Formula & Space group & System & Functional & Remark & Result \\
\hline
Gd$_{7}$RuI$_{12}$ & #148 & v$_\text{Gd}^{0}$ defect, Wyckoff 3a, (x, y, z) = (0, 0, 0), Gd-rich chemical potentials & r2SCAN+rVV10 & - & defect formation energy (no ionic relaxation) 0.80 eV; ΔM$_{net}$ 6.1 Bohr magnetons \\
MgHg3S4 & P-43m & Li on Mg's site & r2SCAN+rVV10 with HSE06 band edges & further charges may be stable & (+1/−1) thermodynamic transition level above the valence band edge 0.36 eV; (+1/−1) thermodynamic transition level below the conduction band edge 1.01 eV \\
monoclinic ZrO$_{2}$ & #14 & Al$_\text{Zr}$–Y$_\text{Zr}$ center & HSE06 & shallow levels aren't counted & lowest stable charge state -2 e \\
Al$_{1.875}$Dy$_{0.125}$O$_{3}$ & #167 & random mixed crystal & r²SCAN & - & formation energy -3.29 eV per atom \\
CaMgP$_{2}$O$_{7}$ & #2 & H$_\text{i}$ defect, in the growth environment that most promotes this defect & r2SCAN with HSE06 band edges & - & formation energy (E$_{F}$ = E$_{g}$/2) 1.49 eV \\
BaPd2S4 & P21/m & (010) surface, ending in half a plane of PdS2 over BaPdS2 & r²SCAN & - & theoretical band gap at the surface 0.00 eV \\
Ruddlesden–Popper Nd$_{2}$Ti$_{2}$O$_{5}$S$_{2}$ & - & N$_\text{S}$ defect & r2SCAN with HSE06 band edges & further charges may be stable & zero-phonon energy for electron capture at a centre of charge 0 1.82 eV; lattice reorganization energy λ (e⁻ capture, initial q = 0) 0.83 eV; mean phonon energy E$_{ph}$ for capture of an electron by the 0 charge state 55 meV; lower limit on the Huang–Rhys factor for electron capture by a center of charge 0 15.1; classical barrier for nonradiative electron capture in the 0 charge state 0.29 eV; E$_{em}$ (radiative e⁻ capture, initial charge 0) 0.98 eV \\
Cd2SeS & P3m1 & S vacancy & r2SCAN+rVV10 with HSE06 band edges & further charges may be stable & (+2/0) thermodynamic transition level above the valence band edge 0.85 eV; (+2/0) thermodynamic transition level below the conduction band edge 0.89 eV \\
LaCu$_{2}$In & #225 & (110)-oriented surface, terminated by LaCu$_{2}$In over LaCu$_{2}$In & r²SCAN & - & work function 2.93 eV \\
Cd(H$_{2}$PO$_{3}$)$_{2}$·H$_{2}$O & #2 & (20$\bar{1}$)-oriented surface, terminated by O (out of HO) over H (out of HO) and CdH$_{2}$PO$_{3}$ & r2SCAN+rVV10 & - & E − E$_{VBM}$ of occupied surface states 0.31 eV; bulk CBM minus lowest unoccupied surface-state energy 0.65 eV; scalar surface stress ½ Tr f (positive if tensile) 0.2 N/m \\
Sr$_{3}$Ga$_{3}$SbSi$_{2}$O$_{14}$ & #150 & v$_\text{Sb}$ defect & r2SCAN with HSE06 band edges & - & number of unpaired electrons per defect of charge +1 2; number of unpaired electrons per defect of charge 0 1; number of unpaired electrons per defect of charge -1 0.00; number of unpaired electrons per defect of charge -2 1; number of unpaired electrons per defect of charge -3 0.00; number of unpaired electrons per defect of charge -4 1 \\
Sr$_{4}$Nb$_{2}$O$_{9}$ & #176 & v$_\text{Sr}$ defect, 4f (1/3, 2/3, z) with z = 0.14, growth limit where the defect's ΔH$_{f}$ is lowest & r2SCAN with HSE06 band edges & further charges may be stable & formation energy (E$_{F}$ = E$_{g}$/2) 0.93 eV \\
Ba2Sr2Bi2O & I4/mmm & (100) surface, ending in Ba2Sr2Bi2O over Ba2Sr2Bi2O & r2SCAN+rVV10 & - & scalar surface stress ½ Tr f (positive if tensile) 0.6 N/m \\
SiAsTe$_{3}$ & #148 & F$_\text{Te}$ defect, in the growth environment that most promotes this defect & r2SCAN+rVV10 with HSE06 band edges & further charges may be stable & formation energy (E$_{F}$ = E$_{g}$/2) 1.28 eV \\
olivine-type Mg$_{2}$SiS$_{4}$ & #62 & F$_\text{S}$ defect, Wyckoff position 4c at (0.41, 0.25, 0.26), growth conditions giving the defect its lowest formation energy & r2SCAN with HSE06 band edges & - & formation energy (charge +1, Fermi level at VBM) -0.78 eV; formation energy (charge 0, Fermi level at VBM) 2.12 eV; formation energy (charge -1, Fermi level at VBM) 4.68 eV \\
WMoTe$_{2}$Se$_{2}$ & #187 & v$_\text{W}$ defect, in the growth environment that most promotes this defect & r2SCAN+rVV10 with HSE06 band edges & further charges may be stable & formation energy (charge -1, Fermi level at VBM) 4.98 eV; formation energy (charge -2, Fermi level at VBM) 5.33 eV; formation energy (charge -3, Fermi level at VBM) 6.76 eV \\
α-Si$_{3}$N$_{4}$ & #159 & O$_\text{i}$ defect, in the growth environment that most promotes this defect & r2SCAN with HSE06 band edges & - & formation energy (charge +1, Fermi level at VBM) 4.43 eV; formation energy (charge 0, Fermi level at VBM) 5.43 eV; formation energy (charge -1, Fermi level at VBM) 8.28 eV; formation energy (charge -2, Fermi level at VBM) 10.72 eV \\
CsFe$_{2}$Se$_{3}$ & #63 & (010)-oriented surface, terminated by Cs over Se & r2SCAN+rVV10 & - & surface formation energy 0.23 J m⁻² \\
AgCuHgSiS$_{4}$ & #82 & (112)-oriented surface, terminated by half a plane of S over 2 S, from the bulk band edges & HSE06 & - & ionization potential 6.19 eV \\
CrPd5As & P4/mmm & (001) surface, ending in half a plane of As over 2 Pd & r²SCAN & - & μ$_{loc}$ (topmost Cr atoms) 3.43 Bohr magnetons \\
4H-SiC & #186 & N$_\text{C}$–N$_\text{C}$ center & HSE06 & - & binding energy E$_{b}$ (positive if bound) for Fermi energy at the valence band edge -0.48 eV; binding energy E$_{b}$ (positive if bound) for Fermi energy at mid-gap -0.48 eV; binding energy E$_{b}$ (positive if bound) for Fermi energy at the conduction band edge 0.15 eV; binding energy E$_{b}$ (positive if bound) for neutral defects 0.15 eV \\
Ag$_{2}$MgGeO$_{4}$ & #82 & (100)-oriented surface, terminated by O over O and Ag$_{2}$MgGe, from the bulk band edges & r²SCAN & - & ionization potential 6.66 eV \\
In6WO12 & R-3 & O vacancy, site 18f at 0.02 0.18 0.88 & DD-RSH-CAM & further charges may be stable & no-phonon line energy for hole trapping by the defect in charge state +1 3.96 eV; relaxation energy for hole capture in charge state +1 1.21 eV; average phonon energy for hole capture in charge state +1 75 meV; Huang–Rhys factor S (lower bound, hole capture, q = +1) 16.1; classical barrier height E$_{b}$ for nonradiative h⁺ capture at q = +1 1.58 eV; peak emission energy E$_{em}$ for hole capture at charge +1 (if radiative) 2.76 eV \\
CaMgGe & #62 & Ca$_\text{Mg}$ defect, in the growth environment that most promotes this defect & r2SCAN with HSE06 band edges & - & formation energy (charge 0, Fermi level at VBM) 0.34 eV \\
CoMn$_{2}$O$_{6}$ & #162 & - & r2SCAN+U+rVV10 & - & E$_{exf}$ 21.0 meV/Å²; exfoliation energy 49 meV atom⁻¹; E$_{exf}$ (lower-energy stacking) 21.9 meV/Å²; ionisation energy of the monolayer 8.83 eV \\
AlVO$_{4}$ & #82 & Va$_\text{O}$ defect & r2SCAN with HSE06 band edges & further charges may be stable & (+2/+1) thermodynamic transition level above the valence band edge 0.31 eV; (+2/+1) thermodynamic transition level below the conduction band edge 4.71 eV; (+1/0) thermodynamic transition level above the valence band edge 2.81 eV; (+1/0) thermodynamic transition level below the conduction band edge 2.20 eV \\
Nb3Al2C & P4132 & dilute Ta solute & r²SCAN & it replaces Nb & solution energy E$_{sol}$ at solute saturation 0.11 eV; volume change -0.5 Å³ per solute atom \\
ZnInPS & #160 & v$_\text{S}$ defect, in the growth environment that most promotes this defect & r2SCAN with HSE06 band edges & further charges may be stable & formation energy (E$_{F}$ = E$_{g}$/2) 1.26 eV \\
cuprite (Cu$_{2}$O) & - & H$_\text{i}$–H$_\text{i}$ center & r²SCAN & the host may rearrange around H_i–H_i(-2); the host may rearrange around H_i(-1) & binding energy E$_{b}$ (positive if bound) for H$_\text{i}^{-1}$ + H$_\text{i}^{-1}$ -> (H$_\text{i}$–H$_\text{i}$)$^{-2}$ 0.59 eV \\
NpAl$_{2}$ & #227 & (100)-oriented surface, terminated by half a plane of Al over Np & r²SCAN & - & work function 3.52 eV \\
Cd$_{4}$ZnSe$_{5}$ & #160 & Dy$_\text{Cd}$ defect, 3a site, fractional coordinates 0, 0, 0, growth limit where the defect forms most readily & r2SCAN+rVV10 with HSE06 band edges & - & formation energy (charge +1, Fermi level at VBM) -0.34 eV; formation energy (charge 0, Fermi level at VBM) 1.21 eV \\
BaAl$_{4}$O$_{7}$ & #31 & v$_\text{Al}$ defect, Wyckoff site 4b, x = 0.25, y = 0.18, z = 0.47, growth conditions minimizing the defect formation energy & r2SCAN with HSE06 band edges & further charges may be stable & formation energy (charge +2, Fermi level at VBM) 2.15 eV; formation energy (charge +1, Fermi level at VBM) 3.01 eV; formation energy (charge 0, Fermi level at VBM) 4.95 eV; formation energy (charge -1, Fermi level at VBM) 7.09 eV; formation energy (charge -2, Fermi level at VBM) 10.11 eV; formation energy (charge -3, Fermi level at VBM) 12.84 eV \\